Calculated properties

According to r2SCAN+D3(BJ), Si3GeS8 (I-42m) has a formation energy of -0.69 eV/atom. According to AM05, Mo3PdSe8 (R-3) (remark: doubtful: it includes the strain energy of another functional's geometry) has a formation energy of -0.20 eV/atom. According to GGA-PBEsol, Sr2RhZn (R3m) has a formation energy of -0.31 eV/atom. At the rev-vdW-DF2 level, InAl3Ga2Se5S (Cm) shows a formation energy of -0.68 eV/atom. At the HSE level, SrPt2As2 (P21/c) (remark: doubtful: it includes the strain energy of another functional's geometry) shows a formation energy of -0.90 eV/atom. According to r²SCAN, SrCa3Al4O10 (P1) has a formation energy of -3.33 eV/atom. According to r²SCAN, Ag16SiGe (C2/m) has a formation energy of 0.08 eV/atom. According to MACE-MPA-0 (machine-learned potential), HfPdSi (P21/m) has a formation energy of -0.94 eV/atom. At the rVV10 level, a sheet of In8Te2Se3S3 (Cm) (1 monolayer) shows a formation energy of -0.39 eV/atom. At the r2SCAN+rVV10 level, Zr2V3IrGa2 (Imm2) (remark: doubtful: it includes the strain energy of another functional's geometry) shows a formation energy of -0.22 eV/atom. According to r²SCAN, LaIrAuGa2 (P4/nmm) has a formation energy of -0.78 eV/atom. According to rSCAN, Cs2SeTeS (Cc) (remark: doubtful: it includes the strain energy of another functional's geometry) has a formation energy of -0.89 eV/atom. According to HSE, PtPd2Al (I4/mcm) (remark: doubtful: it includes the strain energy of another functional's geometry) has a formation energy of -0.81 eV/atom. At the SevenNet-l3i5 (machine-learned potential) level, GeSi5 (R32) shows a formation energy of 0.02 eV/atom. At the mBEEF level, La5Sn2Ge (Pbam) (remark: doubtful: it includes the strain energy of another functional's geometry) shows a formation energy of -0.77 eV/atom. According to r²SCAN, BaCdOPo (P63mc) has a formation energy of -1.62 eV/atom.